Simulation summary

- amorphous In-Ga-Zn-O (In:Ga:Zn = 1:3:2), O atom (bonded to 1 In, 1 Ga and 2 Zn; to 1 In, 1 Ga and 1 Zn without the defect; 2.80 Å from the defect) at interstitial H (charge -1; as H on metal; nearest metals Zn at 1.6 Å, Ga at 1.8 Å, Zn at 2.8 Å, Zn at 2.9 Å and Ga at 2.9 Å): r2SCAN (remark: such values missed their lab check; a learned potential made the glass; usually not the lowest form at this charge) ¹⁷O NMR quadrupolar coupling parameter C_Q -2.33 MHz, electric field gradient asymmetry parameter 0.66
- amorphous In-Ga-Zn-O (In:Ga:Zn = 1:1:4), O atom (neighbours Zn at 1.92 Å (which has 4 O), Zn at 2.00 Å (4 O), Zn at 2.01 Å (4 O), Zn at 2.05 Å (4 O); 2.42 Å from the defect) at an O vacancy (charge +2; the missing O was bonded to 1 Ga and 3 Zn; nearest metals Zn at 2.2 Å, Zn at 2.4 Å, Ga at 2.4 Å, Zn at 2.6 Å and Ga at 3.1 Å): LAK on r2SCAN geometries (remark: such values missed their lab check; a learned potential made the glass) ¹⁷O NMR quadrupolar coupling parameter C_Q -1.38 MHz, electric field gradient asymmetry parameter 0.62
- amorphous InGaZnO4 (cooled at 270 K/ps), O atom (bonded to 1 In and 2 Ga; 3.24 Å from the defect) at interstitial H (charge +1; as a hydroxyl; nearest metals Ga at 2.4 Å, Zn at 2.6 Å, Ga at 2.6 Å, In at 2.7 Å and In at 2.7 Å): r2SCAN (remark: such values missed their lab check; a learned potential made the glass) ¹⁷O NMR quadrupolar coupling parameter C_Q 4.74 MHz, electric field gradient asymmetry parameter 0.52
- amorphous In-Ga-Zn-O (In:Ga:Zn = 1:4:1), O atom (bonded to 1 In, 2 Ga and 1 Zn; 2.69 Å from the defect) at interstitial H (charge -1; as H on metal; nearest metals Zn at 1.6 Å, Ga at 1.8 Å, Ga at 2.7 Å, Ga at 3.4 Å and Ga at 3.4 Å): r2SCAN (remark: such values missed their lab check; a learned potential made the glass; usually not the lowest form at this charge; the sign means little, as η is near 1) ¹⁷O NMR quadrupolar coupling parameter C_Q 4.21 MHz, electric field gradient asymmetry parameter 0.93